compound; space group; case; method; remark; e²qQ/h for ¹⁷O [MHz]; Voronoi spin population of the atom [electrons]
α-quartz SiO2; P3221; N on O's site next to interstitial Cu, charge -1, spin 1/2, about C1 symmetry, nucleus: O with 2 Si at 1.60 to 1.74 Å and 1 Cu at 2.36 Å, 2.36 Å from the atom with the most spin; r2SCAN on HSE06 geometries; this charge is never the stable one; -4.15; 0.172
m-hafnium dioxide; -; Mo interstitial defect (Moᵢ), charge -3, spin 1/2, about C1 symmetry, nucleus: O with 3 Hf at 2.05 to 2.10 Å, 2.97 Å from the atom with the most spin; r2SCAN on HSE06 geometries; this charge is never the stable one; 0.76; 0.074